Relaxed structures from a DFT study of the reaction Si-N + H2S → Si-SH + H-N of one molecule with one Si-N bond in amorphous SiOCN with 11% H (modelled as Si40O40N18C10H14)

They can include metastable forms, forms that only their symmetry keeps from distorting, and reference structures, such as a clean host or a free molecule. Many lattices were held, and may come from another functional. Learned potentials proposed many of the starting structures, and made any amorphous part.

A cell of the film with the gas or its products, at a minimum along the reaction's path (10 C, 16 H, 18 N, 40 O, 1 S and 40 Si atoms), relaxed in r2SCAN+rVV10:
125
Lattice="11.8071 -0.0246 -0.1788 -0.0242 11.4162 0.0065 -0.1796 0.0069 11.4107" pbc="T T T"
O 10.643 7.402 -0.124
Si 10.111 10.152 -0.072
Si 5.282 6.23 -0.004
O 5.964 7.743 -0.037
C 0.804 0.818 0.074
C 2.315 3.505 0.072
Si 9.084 7.576 0.319
Si 7.771 4.781 0.37
C 3.392 6.603 0.378
Si 10.845 3.953 0.49
H 3.886 10.617 0.55
N 1.602 9.367 0.668
C 4.338 9.633 0.658
O 4.082 1.306 0.787
Si 1.347 2.356 1.127
N 6.171 5.105 1.071
Si 3.024 8.439 1.152
Si 2.709 5.133 1.347
H 5.189 9.696 1.347
C 9.254 4.34 1.404
N 10.914 10.042 1.444
Si 0.757 10.691 1.398
O 0.015 3.127 1.706
H 9.116 3.393 1.944
N 9.255 7.712 2.011
H 9.364 5.131 2.158
Si 3.934 1.678 2.353
O 2.376 2.235 2.421
Si 5.463 4.274 2.44
O 3.923 4.783 2.403
H 0.387 5.436 2.394
Si 10.527 8.761 2.534
O 5.211 2.644 2.575
H 8.405 7.833 2.558
C 1.429 5.559 2.684
O 2.772 8.116 2.726
O 0.087 7.971 2.949
O 1.341 11.115 2.865
Si 1.5 7.291 3.33
O 3.869 0.462 3.416
H 1.626 4.823 3.475
H 8.457 1.811 3.653
S 5.789 7.992 3.657
N 6.444 4.455 3.804
H 6.724 5.416 3.999
O 9.952 9.288 3.963
Si 2.415 0.072 4.099
H 9.358 3.267 4.072
H 6.877 7.747 4.419
C 8.677 2.506 4.478
H 1.738 2.329 4.602
H 4.968 7.608 4.648
O 10.425 0.294 4.919
O 1.647 7.575 4.936
O 2.622 10.099 4.926
Si 7.12 3.4 4.998
C 1.757 1.421 5.221
Si 10.495 10.123 5.225
H 0.699 1.168 5.359
Si 9.614 1.491 5.702
O 6.094 2.346 5.715
Si 1.657 9.036 5.662
O 0.185 9.69 5.722
H 9 7.644 5.911
O 7.563 4.479 6.101
H 0.8 6.352 6.184
N 8.175 7.145 6.239
O 9.553 9.779 6.502
O 10.747 2.275 6.583
O 10.025 5.083 6.649
O 8.56 0.745 6.702
Si 8.481 5.543 6.835
Si 2.4 1.962 6.903
O 3.962 1.591 7.043
N 0.823 5.702 6.961
N 6.88 9.796 6.982
O 2.447 3.587 7.08
Si 5.513 1.992 7.191
O 5.666 7.358 7.152
Si 7.112 8.095 7.213
O 2.129 8.735 7.154
Si 8.381 10.647 7.242
O 3.643 5.925 7.272
Si 2.28 5.109 7.601
Si 11.278 5.188 7.677
O 4.122 10.319 7.787
O 6.13 0.678 7.915
Si 11.576 2.159 7.982
N 1.28 1.35 8.129
Si 5.699 10.541 8.082
O 5.877 3.236 8.161
Si 4.666 6.718 8.278
O 8.06 5.401 8.389
Si 2.935 9.372 8.392
N 0.033 3.783 8.748
O 10.746 6.269 8.795
N 7.638 7.94 8.858
O 8.545 10.533 8.855
O 10.729 1.194 8.98
N 2.165 5.331 9.326
C 3.759 8.014 9.307
N 1.83 10.24 9.423
Si 7.374 6.388 9.483
Si 5.905 3.925 9.618
C 5.585 5.743 9.6
Si 1.696 0.532 9.653
Si 7.682 9.423 9.708
N 6.02 9.945 9.688
O 3.147 1.252 9.851
Si 1.062 4.283 10.143
Si 2.501 6.853 10.096
N 0.946 7.603 10.12
O 11.111 9.821 10.215
Si 11.375 6.592 10.257
O 4.793 3.176 10.515
O 7.285 3.763 10.522
Si 0.831 9.265 10.468
Si 10.701 1.277 10.602
Si 4.928 8.92 10.563
O 10.23 2.799 10.858
Si 3.529 2.346 10.98
N 8.063 6.281 11.045
O 9.541 0.299 11.149
N -0.111 5.104 11.187
N 8.537 9.177 11.155

A cell of the film with the gas or its products, at a minimum along the reaction's path (10 C, 16 H, 18 N, 40 O, 1 S and 40 Si atoms), relaxed in r2SCAN+rVV10:
125
Lattice="11.8071 -0.0246 -0.1788 -0.0242 11.4162 0.0065 -0.1796 0.0069 11.4107" pbc="T T T"
O 5.923 7.739 -0.051
Si 10.061 10.136 -0.134
C 0.776 0.806 0.049
Si 5.24 6.229 -0.032
C 2.296 3.49 0.068
Si 7.735 4.803 0.321
Si 9.032 7.578 0.268
C 3.349 6.595 0.36
Si 10.812 3.939 0.457
N 1.565 9.352 0.646
H 3.862 10.604 0.576
C 4.306 9.615 0.663
O 4.068 1.296 0.772
N 6.135 5.11 1.042
Si 1.315 2.34 1.11
Si 2.983 8.424 1.144
Si 2.674 5.122 1.335
H 5.164 9.658 1.346
C 9.224 4.368 1.354
N 10.866 10.031 1.389
Si 0.71 10.678 1.363
O -0.023 3.111 1.677
H 9.065 3.436 1.915
N 9.184 7.737 1.959
H 9.343 5.174 2.092
Si 3.909 1.667 2.336
O 2.346 2.215 2.403
Si 5.433 4.266 2.407
O 3.896 4.774 2.378
H 0.364 5.366 2.43
H 8.335 7.907 2.505
Si 10.491 8.74 2.469
O 5.185 2.636 2.562
C 1.408 5.528 2.692
O 2.727 8.096 2.719
O 0.038 7.91 2.822
O 1.29 11.105 2.834
Si 1.441 7.276 3.303
O 3.832 0.442 3.393
H 1.652 4.808 3.483
H 8.451 1.921 3.647
N 6.397 4.49 3.772
O 10 9.245 3.933
H 6.603 5.472 3.993
Si 2.367 0.066 4.064
H 9.374 3.351 4.094
C 8.679 2.597 4.488
H 5.502 8.583 4.511
H 1.703 2.327 4.581
S 6.738 8.062 4.567
O 10.337 0.299 4.846
O 1.495 7.604 4.91
O 2.56 10.092 4.894
Si 7.099 3.475 4.972
C 1.722 1.415 5.191
Si 10.442 10.136 5.188
H 0.665 1.166 5.339
H 8.862 7.263 5.497
Si 9.592 1.509 5.675
O 6.127 2.398 5.723
Si 1.583 9.055 5.651
O 0.132 9.755 5.778
O 7.506 4.66 6.009
H 0.769 6.336 6.193
O 9.451 9.802 6.432
N 8.582 7.139 6.476
O 10.778 2.215 6.552
O 8.525 0.795 6.683
O 10.013 4.826 6.722
Si 2.39 1.933 6.87
Si 8.53 5.399 6.941
N 0.792 5.632 6.924
Si 6.978 8.15 6.863
O 3.963 1.589 6.956
N 6.789 9.895 6.975
O 2.436 3.553 7.086
O 5.607 7.321 7.116
H 9.305 7.586 7.055
O 2.105 8.73 7.124
Si 5.498 2.02 7.176
Si 8.305 10.691 7.202
O 3.596 5.915 7.255
Si 2.26 5.077 7.588
Si 11.298 5.088 7.686
O 4.068 10.354 7.798
O 6.081 0.733 7.972
Si 11.586 2.1 7.959
N 1.284 1.296 8.095
O 5.836 3.286 8.125
Si 5.646 10.586 8.103
Si 4.622 6.715 8.253
O 8.034 5.334 8.444
Si 2.901 9.368 8.372
O 10.729 6.218 8.745
N 7.575 7.939 8.675
N 0.055 3.716 8.755
O 8.521 10.535 8.804
O 10.72 1.159 8.955
N 2.135 5.318 9.31
C 3.723 8.012 9.288
Si 7.303 6.44 9.415
N 1.796 10.219 9.411
Si 1.68 0.507 9.638
Si 5.866 3.938 9.599
C 5.535 5.748 9.574
Si 7.646 9.382 9.591
N 5.988 9.938 9.676
O 3.126 1.237 9.839
Si 1.059 4.258 10.143
Si 2.467 6.846 10.074
N 0.904 7.585 10.087
Si 11.342 6.566 10.225
O 11.078 9.804 10.171
Si 0.794 9.245 10.445
O 4.753 3.174 10.481
O 7.237 3.752 10.507
Si 4.896 8.922 10.55
Si 10.673 1.262 10.576
O 10.196 2.785 10.825
Si 3.506 2.333 10.966
N 7.996 6.305 10.982
O 9.505 0.288 11.107
N 8.501 9.152 11.053
N -0.133 5.083 11.159
O 10.412 7.372 11.241

A cell of the film after the reaction (10 C, 16 H, 18 N, 40 O, 1 S and 40 Si atoms), relaxed in r2SCAN+rVV10:
125
Lattice="11.8071 -0.0246 -0.1788 -0.0242 11.4162 0.0065 -0.1796 0.0069 11.4107" pbc="T T T"
O 5.923 7.739 -0.052
Si 10.062 10.137 -0.133
Si 5.239 6.23 -0.033
C 0.777 0.806 0.051
C 2.297 3.491 0.069
Si 7.734 4.803 0.32
Si 9.034 7.577 0.267
C 3.349 6.596 0.359
Si 10.812 3.94 0.456
N 1.564 9.351 0.647
H 3.862 10.605 0.575
C 4.306 9.616 0.661
O 4.068 1.298 0.774
N 6.134 5.111 1.041
Si 1.316 2.341 1.111
Si 2.984 8.425 1.143
Si 2.675 5.124 1.335
H 5.164 9.66 1.346
C 9.224 4.367 1.353
N 10.866 10.031 1.391
Si 0.711 10.678 1.365
O -0.022 3.113 1.677
H 9.066 3.435 1.913
N 9.188 7.733 1.958
H 9.343 5.173 2.091
Si 3.908 1.669 2.339
O 2.346 2.218 2.405
Si 5.433 4.268 2.408
O 3.896 4.779 2.38
H 0.362 5.378 2.419
H 8.337 7.899 2.503
Si 10.488 8.742 2.473
O 5.183 2.639 2.564
C 1.405 5.534 2.688
O 2.729 8.098 2.718
O 0.039 7.923 2.845
O 1.291 11.106 2.835
Si 1.445 7.279 3.306
O 3.832 0.444 3.395
H 1.641 4.81 3.479
H 8.454 1.922 3.647
N 6.401 4.491 3.769
O 9.979 9.251 3.93
H 6.611 5.472 3.989
Si 2.367 0.066 4.066
H 9.377 3.352 4.096
C 8.681 2.597 4.489
H 5.476 8.522 4.514
H 1.691 2.325 4.583
S 6.734 8.056 4.565
O 10.339 0.299 4.848
O 1.514 7.597 4.914
O 2.56 10.093 4.896
Si 7.101 3.477 4.971
C 1.719 1.413 5.193
Si 10.437 10.135 5.186
H 0.665 1.157 5.347
H 8.862 7.264 5.495
Si 9.593 1.509 5.676
O 6.128 2.4 5.722
Si 1.585 9.051 5.651
O 0.127 9.74 5.764
O 7.506 4.664 6.006
H 0.769 6.334 6.191
O 9.452 9.803 6.435
N 8.583 7.143 6.476
O 10.779 2.215 6.553
O 8.525 0.796 6.683
O 10.011 4.826 6.721
Si 2.391 1.933 6.871
Si 8.53 5.401 6.94
N 0.792 5.63 6.922
Si 6.978 8.15 6.864
O 3.964 1.589 6.954
N 6.79 9.894 6.975
O 2.438 3.553 7.088
O 5.608 7.318 7.113
H 9.309 7.588 7.054
O 2.099 8.735 7.128
Si 5.499 2.021 7.174
Si 8.305 10.692 7.203
O 3.594 5.918 7.254
Si 2.26 5.077 7.588
Si 11.297 5.087 7.685
O 4.069 10.354 7.798
O 6.082 0.733 7.97
Si 11.587 2.099 7.96
N 1.286 1.296 8.096
O 5.836 3.287 8.123
Si 5.646 10.586 8.102
Si 4.622 6.716 8.252
O 8.033 5.335 8.443
Si 2.9 9.369 8.374
O 10.73 6.219 8.743
N 7.575 7.94 8.675
N 0.055 3.716 8.755
O 8.521 10.536 8.805
O 10.722 1.158 8.956
N 2.135 5.319 9.31
C 3.723 8.012 9.287
Si 7.303 6.44 9.415
N 1.797 10.22 9.413
Si 1.681 0.508 9.64
Si 5.866 3.938 9.598
C 5.535 5.748 9.574
Si 7.646 9.383 9.593
N 5.989 9.94 9.676
O 3.126 1.237 9.841
Si 1.06 4.259 10.142
Si 2.467 6.847 10.073
N 0.904 7.586 10.085
Si 11.342 6.566 10.223
O 11.078 9.805 10.173
Si 0.794 9.246 10.446
O 4.754 3.174 10.481
O 7.237 3.753 10.505
Si 4.897 8.923 10.549
Si 10.675 1.262 10.577
O 10.197 2.785 10.825
Si 3.507 2.334 10.967
N 7.997 6.305 10.982
O 9.506 0.289 11.109
N 8.501 9.152 11.054
N -0.133 5.083 11.157
O 10.414 7.373 11.24

A cell of the film with the gas or its products, at a minimum along the reaction's path (10 C, 16 H, 18 N, 40 O, 1 S and 40 Si atoms), relaxed in r2SCAN+rVV10:
125
Lattice="11.6475 0.0188 0.1176 0.0186 11.5256 -0.0268 0.1177 -0.0266 11.4698" pbc="T T T"
O 2.385 11.404 0.008
O 0.159 4.166 0.332
H 6.249 3.127 0.378
Si 7.443 5.075 0.424
N 4.1 5.82 0.381
Si 5.252 7.117 0.613
C 9.319 5.149 0.735
O 11.608 6.965 0.719
O 7.448 9.335 0.736
Si 8.059 7.843 0.763
O 0.094 0.816 0.883
Si 10.351 3.607 0.938
N 6.861 6.604 1.021
H 3.711 8.919 1.007
Si 8.105 10.824 0.954
N 6.6 3.711 1.145
Si 11.236 10.834 1.272
C 4.432 8.409 1.653
Si 3.419 5.166 1.834
O 1.806 5.311 1.805
N 9.638 10.525 1.826
Si 0.726 6.54 2.022
H 5.148 9.177 1.954
O 7.191 0.097 2.069
O 4.012 3.684 2.142
N 9.067 7.702 2.126
O 0.691 10.298 2.193
Si 9.401 6.036 2.386
Si 5.592 3.379 2.53
H 11.34 2.264 2.741
C 10.598 3.071 2.757
N 1.699 7.812 2.797
Si 9.521 9.159 2.905
Si 3.457 7.711 3.049
O 5.643 1.846 3.076
H 9.675 2.617 3.15
O 3.863 6.122 3.065
O 8.309 5.21 3.274
C 10.986 6.048 3.258
Si 6.384 0.424 3.443
Si 0.848 9.209 3.361
O 5.355 10.689 3.658
O 5.942 4.392 3.761
N 10.885 8.828 3.898
O 8.27 9.362 3.928
Si 11.106 4.395 4.034
H 1.82 4.079 4.317
Si 7.055 5.426 4.275
O 6.709 7.029 4.285
Si 10.686 7.283 4.639
N 3.903 8.363 4.566
O 1.595 9.98 4.566
H 8.464 0.417 4.721
N 0.956 4.327 4.795
Si 7.727 8.177 4.921
Si 4.96 9.713 4.914
C 7.417 0.598 5.003
H 0.18 1.466 5.265
H 7.381 1.645 5.339
O 10.096 4.554 5.337
N 9.129 7.17 5.434
O 0.205 6.953 5.592
O 7.534 5.035 5.796
O 2.651 6.14 5.842
Si 1.117 5.63 5.916
C 6.584 9.266 5.934
Si 3.379 7.564 6.048
Si 2.271 10.172 6.007
N 3.945 10.601 5.997
S 10.717 1.649 6.116
Si 9.063 5.513 6.151
H 10.682 0.344 6.429
Si 7.077 11.072 6.492
O 4.768 7.228 6.78
O 1.419 11.353 6.769
N 2.367 8.676 6.929
Si 5.965 8.198 7.294
O 5.787 0.239 7.352
H 3.624 2.046 7.394
O 0.668 5.246 7.419
Si 4.558 10.75 7.612
O 8.21 11.107 7.654
N 9.543 5.279 7.781
H 2.246 3.061 7.874
C 2.829 2.171 8.144
O 6.886 7.092 8.112
Si 1.811 0.593 8.22
N 5.314 9.351 8.35
Si 11.075 5.014 8.549
H 8.92 5.736 8.451
Si 2.324 9.144 8.587
C 3.104 10.877 8.75
O 9.498 1.466 8.924
O 0.765 9.267 8.981
O 4.693 5.801 9.084
Si 8.861 11.484 9.092
O 9.997 10.326 9.19
N 11.567 3.528 9.332
Si 6.208 6.368 9.426
C 0.444 0.617 9.552
H 7.297 4.32 9.61
O 3.202 8.258 9.653
Si 10.772 2.048 9.751
O 11.064 6.073 9.801
Si 11.483 10.409 9.794
Si 3.512 2.366 9.881
Si 4.764 8.81 9.857
O 2.225 4.997 10.078
O 4.438 3.62 10.242
N 7.18 5.163 10.175
Si 3.85 5.135 10.304
O 4.466 1.132 10.364
Si 3.732 11.226 10.431
Si 1.132 3.841 10.47
N 5.777 7.645 10.496
H 6.909 11.252 10.607
C 7.926 0.088 10.763
H 7.832 1.167 10.941
N 2.082 2.46 10.886
O 4.766 10.085 10.883
O 9.242 7.561 10.992
Si 1.32 0.951 11.161
Si 10.44 6.436 11.25
O 10.131 2.398 11.274
O 11.464 9.992 11.355

A cell of the film after the reaction (10 C, 16 H, 18 N, 40 O, 1 S and 40 Si atoms), relaxed in r2SCAN+rVV10:
125
Lattice="11.6475 0.0188 0.1176 0.0186 11.5256 -0.0268 0.1177 -0.0266 11.4698" pbc="T T T"
O 2.367 11.38 0.007
O 0.116 4.118 0.343
H 6.251 3.075 0.414
Si 7.413 5.048 0.445
N 4.063 5.796 0.401
Si 5.222 7.095 0.629
C 9.284 5.112 0.753
O 11.585 6.892 0.814
Si 8.046 7.785 0.821
O 7.438 9.28 0.801
O 0.074 0.757 0.89
Si 10.289 3.559 0.908
N 6.823 6.568 1.049
H 3.641 8.858 1.009
Si 8.113 10.77 0.967
N 6.591 3.679 1.171
Si 11.241 10.763 1.273
C 4.381 8.38 1.661
N 9.645 10.444 1.823
Si 3.416 5.118 1.854
O 1.794 5.209 1.888
H 5.076 9.171 1.952
O 7.219 0.076 2.077
Si 0.688 6.425 2.113
O 4.016 3.642 2.164
N 9.059 7.606 2.181
O 0.693 10.208 2.188
Si 9.407 5.931 2.446
Si 5.594 3.346 2.562
H 11.099 2.118 2.691
C 10.428 2.982 2.683
N 1.675 7.718 2.86
Si 9.511 9.09 2.912
H 9.464 2.573 3.027
O 5.663 1.815 3.102
O 3.855 6.079 3.089
Si 3.436 7.667 3.07
O 8.286 5.139 3.331
C 10.976 5.865 3.368
Si 0.826 9.136 3.379
Si 6.417 0.397 3.456
O 5.373 10.672 3.665
O 5.917 4.36 3.801
N 10.867 8.739 3.894
O 8.253 9.33 3.921
H 1.749 4.591 4.084
Si 10.96 4.065 4.205
Si 7.029 5.399 4.315
O 6.691 7.004 4.292
H 0.168 1.23 4.605
N 3.904 8.345 4.57
O 1.57 9.936 4.57
Si 10.639 7.203 4.651
H 8.504 0.396 4.758
N 1.055 4.395 4.816
Si 7.701 8.162 4.926
Si 4.952 9.704 4.917
C 7.45 0.573 5.017
H 1.315 3.514 5.289
H 7.406 1.62 5.354
S 11.092 2.058 5.517
O 10.061 4.596 5.497
N 9.089 7.165 5.475
O 0.174 7.004 5.635
O 7.48 5.043 5.857
O 2.637 6.168 5.896
C 6.566 9.251 5.938
Si 1.093 5.749 6.017
Si 2.241 10.174 6.007
N 3.923 10.59 5.993
Si 3.392 7.59 6.068
Si 8.991 5.549 6.245
Si 7.075 11.05 6.496
O 4.767 7.221 6.801
O 1.387 11.351 6.765
N 2.361 8.679 6.935
O 5.774 0.229 7.333
Si 5.965 8.194 7.312
H 3.604 2.046 7.405
O 0.622 5.224 7.447
Si 4.546 10.743 7.608
O 8.172 11.031 7.683
H 2.224 3.055 7.904
N 9.49 5.345 7.876
O 6.871 7.079 8.139
Si 1.789 0.579 8.215
C 2.808 2.16 8.156
N 5.306 9.348 8.362
Si 11.026 5.008 8.605
H 8.916 5.849 8.556
Si 2.32 9.142 8.592
C 3.094 10.872 8.75
O 9.496 1.417 8.877
O 0.759 9.243 8.969
O 4.662 5.785 9.102
Si 8.861 11.439 9.085
O 9.989 10.276 9.196
N 11.537 3.505 9.331
Si 6.18 6.349 9.446
C 0.426 0.591 9.55
H 7.301 4.318 9.618
Si 10.748 2.009 9.726
O 3.192 8.25 9.656
Si 11.473 10.376 9.789
Si 3.488 2.346 9.897
O 11.074 6.051 9.867
Si 4.753 8.8 9.868
O 2.192 4.971 10.095
N 7.148 5.144 10.197
O 4.409 3.603 10.26
Si 3.818 5.115 10.32
O 4.45 1.119 10.377
Si 3.719 11.212 10.437
Si 1.098 3.811 10.484
N 5.751 7.626 10.515
H 6.921 11.196 10.607
C 7.938 0.031 10.771
N 2.053 2.432 10.895
O 4.75 10.072 10.897
H 7.838 1.108 10.962
O 9.238 7.536 11.048
Si 1.293 0.919 11.165
O 10.091 2.356 11.234
Si 10.424 6.402 11.313
O 11.479 9.943 11.345

A cell of the film with the gas or its products, at a minimum along the reaction's path (10 C, 16 H, 18 N, 40 O, 1 S and 40 Si atoms), relaxed in r2SCAN+rVV10:
125
Lattice="11.8071 -0.0246 -0.1788 -0.0242 11.4162 0.0065 -0.1796 0.0069 11.4107" pbc="T T T"
Si 5.257 6.149 -0.053
O 5.929 7.671 -0.055
Si 10.093 10.082 -0.112
C 0.789 0.745 0.033
C 2.298 3.43 0.031
Si 7.755 4.718 0.335
C 3.369 6.526 0.335
Si 9.07 7.508 0.281
Si 10.83 3.88 0.45
H 3.832 10.543 0.468
N 1.579 9.292 0.621
C 4.304 9.573 0.598
O 4.07 1.231 0.742
N 6.155 5.046 1.044
Si 1.331 2.281 1.087
Si 2.996 8.366 1.102
Si 2.688 5.055 1.306
H 5.16 9.693 1.274
C 9.24 4.273 1.364
N 10.899 9.974 1.405
Si 0.74 10.619 1.355
O 0 3.053 1.666
H 9.099 3.326 1.904
N 9.233 7.652 1.972
H 9.352 5.064 2.119
Si 3.925 1.606 2.307
H 5.773 7.943 2.305
O 2.365 2.159 2.379
Si 5.445 4.201 2.409
O 3.906 4.704 2.357
H 0.374 5.351 2.373
O 5.205 2.569 2.526
H 8.386 7.853 2.506
Si 10.518 8.685 2.491
C 1.418 5.481 2.65
O 2.756 8.048 2.679
O 1.337 11.036 2.82
O 0.076 7.888 2.887
Si 1.488 7.216 3.287
O 3.863 0.386 3.37
H 1.629 4.751 3.442
H 8.439 1.724 3.6
S 6.095 7.874 3.607
N 6.407 4.382 3.787
O 9.957 9.197 3.931
H 9.33 3.187 4.016
H 6.625 5.345 4.043
H 5.074 8.664 3.984
Si 2.383 11.412 4.061
C 8.654 2.423 4.423
H 1.728 2.248 4.56
O 10.4 0.219 4.859
O 1.621 7.509 4.89
O 2.637 10.017 4.874
Si 7.102 3.314 4.96
C 1.747 1.341 5.178
Si 10.489 10.052 5.184
H 0.689 1.087 5.314
H 8.775 7.478 5.535
Si 1.652 8.969 5.614
Si 9.596 1.414 5.651
O 6.078 2.258 5.679
O 0.195 9.656 5.665
O 7.569 4.371 6.071
H 0.787 6.28 6.146
N 8.163 7.05 6.221
O 10.734 2.189 6.534
O 9.56 9.718 6.469
O 10.016 4.982 6.609
O 8.542 0.673 6.656
Si 8.476 5.457 6.792
Si 2.387 1.884 6.862
N 0.812 5.624 6.918
N 6.874 9.72 6.927
O 3.947 1.508 7.007
O 2.437 3.508 7.04
O 5.638 7.318 7.122
O 2.112 8.666 7.109
Si 5.498 1.91 7.156
O 3.63 5.848 7.233
Si 7.106 8.016 7.16
Si 8.376 10.572 7.196
Si 2.268 5.031 7.559
Si 11.266 5.108 7.633
O 4.111 10.236 7.74
O 6.116 0.595 7.878
Si 11.558 2.08 7.936
Si 5.689 10.456 8.034
N 1.264 1.271 8.084
O 5.86 3.154 8.127
Si 4.649 6.651 8.232
O 8.043 5.328 8.345
Si 2.919 9.298 8.348
N 0.02 3.703 8.705
O 10.73 6.186 8.752
N 7.628 7.864 8.812
O 8.525 10.462 8.811
O 10.713 1.119 8.939
N 2.148 5.254 9.284
C 3.737 7.939 9.268
Si 7.363 6.316 9.438
N 1.814 10.166 9.38
Si 1.681 0.459 9.609
Si 5.889 3.854 9.578
C 5.571 5.674 9.556
N 6.005 9.86 9.641
Si 7.671 9.346 9.661
O 3.131 1.182 9.808
Si 1.045 4.206 10.1
Si 2.479 6.777 10.052
N 0.925 7.529 10.073
Si 11.356 6.515 10.213
O 11.09 9.75 10.172
Si 0.81 9.191 10.42
O 4.774 3.114 10.48
O 7.264 3.696 10.491
Si 4.905 8.844 10.514
Si 10.685 1.205 10.561
O 10.214 2.727 10.818
Si 3.512 2.275 10.938
N 8.042 6.216 11.007
O 9.524 0.228 11.109
N -0.125 5.029 11.147
N 8.519 9.106 11.113
O 10.446 7.331 11.245

A cell of the film with the gas or its products, at a minimum along the reaction's path (10 C, 16 H, 18 N, 40 O, 1 S and 40 Si atoms), relaxed in r2SCAN+rVV10:
125
Lattice="11.8071 -0.0246 -0.1788 -0.0242 11.4162 0.0065 -0.1796 0.0069 11.4107" pbc="T T T"
Si 5.26 6.149 -0.068
O 5.935 7.664 -0.085
Si 10.089 10.069 -0.126
C 0.786 0.733 0.022
C 2.299 3.42 0.021
Si 7.753 4.705 0.315
C 3.371 6.518 0.32
Si 9.07 7.491 0.261
Si 10.828 3.868 0.432
H 3.838 10.537 0.46
N 1.571 9.275 0.615
C 4.303 9.561 0.581
O 4.081 1.234 0.737
N 6.154 5.039 1.027
Si 1.329 2.272 1.075
Si 2.999 8.359 1.086
C 9.236 4.256 1.345
Si 2.69 5.051 1.293
H 5.15 9.644 1.274
Si 0.734 10.606 1.345
N 10.89 9.959 1.392
O -0.003 3.044 1.652
H 9.095 3.306 1.879
N 9.243 7.619 1.952
H 9.348 5.043 2.103
Si 3.921 1.6 2.303
H 0.369 5.358 2.336
O 2.362 2.152 2.368
Si 5.446 4.199 2.393
O 3.909 4.716 2.354
O 5.195 2.571 2.536
H 8.387 7.752 2.491
Si 10.507 8.673 2.48
C 1.411 5.479 2.627
O 2.768 8.029 2.666
O 1.33 11.028 2.808
O 0.077 7.898 2.897
Si 1.488 7.21 3.274
O 3.857 0.381 3.364
H 1.606 4.745 3.421
S 6.201 8.532 3.545
H 8.443 1.705 3.581
H 4.926 8.143 3.724
N 6.423 4.389 3.762
O 9.919 9.189 3.91
H 9.339 3.165 3.993
H 6.715 5.343 3.976
Si 2.376 11.403 4.05
C 8.659 2.406 4.402
H 1.709 2.237 4.549
H 6.201 9.308 4.647
O 10.401 0.198 4.847
Si 7.111 3.308 4.938
O 1.641 7.491 4.878
O 2.621 10.01 4.865
C 1.738 1.33 5.168
Si 10.475 10.027 5.169
H 0.682 1.068 5.311
H 8.518 7.354 5.326
Si 9.599 1.398 5.635
Si 1.645 8.952 5.601
O 0.177 9.61 5.639
O 6.078 2.259 5.654
O 7.587 4.364 6.043
H 0.787 6.269 6.132
N 8.174 7.042 6.228
O 10.737 2.172 6.52
O 9.553 9.709 6.458
O 8.538 0.664 6.638
O 10.021 4.956 6.597
Si 2.385 1.873 6.849
Si 8.485 5.446 6.782
N 0.813 5.611 6.902
N 6.869 9.714 6.906
O 3.948 1.501 6.983
O 2.437 3.497 7.029
Si 5.499 1.906 7.132
O 5.614 7.338 7.11
Si 7.097 8.004 7.144
O 2.105 8.658 7.098
O 3.63 5.836 7.218
Si 8.374 10.565 7.184
Si 2.269 5.02 7.546
Si 11.27 5.093 7.618
O 4.104 10.232 7.728
O 6.113 0.588 7.853
Si 11.561 2.066 7.923
Si 5.682 10.451 8.02
N 1.267 1.258 8.074
O 5.863 3.148 8.104
Si 4.641 6.648 8.218
O 8.049 5.319 8.332
Si 2.914 9.289 8.337
N 0.024 3.689 8.691
O 10.732 6.172 8.734
N 7.626 7.852 8.791
O 8.518 10.451 8.798
O 10.714 1.105 8.925
N 2.148 5.244 9.271
C 3.731 7.93 9.255
Si 7.359 6.306 9.421
N 1.81 10.155 9.372
C 5.569 5.665 9.537
Si 1.68 0.446 9.601
Si 5.885 3.847 9.556
Si 7.665 9.332 9.647
N 6.002 9.851 9.622
O 3.13 1.165 9.804
Si 2.479 6.768 10.038
Si 1.047 4.194 10.087
N 0.924 7.518 10.06
Si 11.356 6.503 10.195
O 11.089 9.74 10.161
Si 0.807 9.178 10.411
Si 10.684 1.191 10.547
O 4.768 3.104 10.454
O 7.258 3.685 10.471
Si 4.903 8.837 10.501
O 10.213 2.714 10.802
Si 3.513 2.265 10.927
N 8.041 6.202 10.987
O 9.521 0.216 11.094
N -0.127 5.016 11.131
N 8.517 9.091 11.097
O 10.446 7.322 11.222
